Compound	Symmetry	Case	Method	Result
La2Ni8SiGe	Immm, #71	-	SevenNet-0 (machine-learned potential)	mean atomic volume 14.6 Å³ per atom
Ba2LaBiO6	R-3, #148	-	r²SCAN	static ε_r 26.5
PtAlO4	Cmmm	-	r²SCAN	e-ph coupling constant 0.122; electron MFP at 300 K 15.66 nm
La2S2Se	Immm, #71	-	PET-OMat-S+D3(BJ) (machine-learned potential)	wavenumber of the lowest-lying optical phonon at the Brillouin zone centre (negative if imaginary) 48.20 cm-1; average κ_L at 300 K 4.522 W/m-K; isotopically pure lattice thermal conductivity κ_pure at 300 K, averaged over x, y and z 4.554 W/m-K
BeZn3SSe3	P3m1	-	HSE	computed lowest direct bandgap 2.951 eV
HfTi3C4	Pm-3m	-	RPA@r²SCAN	ΔH_f -0.89 eV/atom
chalcopyrite ZnSnP2	I-42d	at 3 GPa	r²SCAN	mean atomic volume 21.7 Å³ per atom
SnHg4Se2Te3	R3m, #160	using the SnPb4Se2Te3 cell parameters	HSE	computed E_g 0.00 eV